Simulation summary

1. InAg₃Mg₂ (space group C2/c): DFT (r2SCAN) nearest-neighbour bond length d(Mg–Ag) 2.83 Å, nearest-neighbour bond length d(Ag–In) 2.86 Å
2. BiAu₄Ag (space group F4̄3m): DFT (r2SCAN) ΔEf 0.07 eV/atom
3. troilite (FeS) (space group P6̄2c): DFT (r2SCAN) ΔEf -0.51 eV/atom [experiment: formation enthalpy = -101.67 kJ/mol (troilite, single crystal, 298.15 K)]
4. Y₆P₅S (space group C2/m): DFT (r2SCAN) intraband plasma frequency 3.43 eV, Fermi velocity vF (rms) 7.96 ×10⁵ m/s, λ × ρ0 33.7 ×10⁻¹⁶ Ω m², ωp,min 3.36 eV, Drude plasma energy (maximum over directions) 3.53 eV, resistivity–mean free path product along the best axis 31.7 ×10⁻¹⁶ Ω m²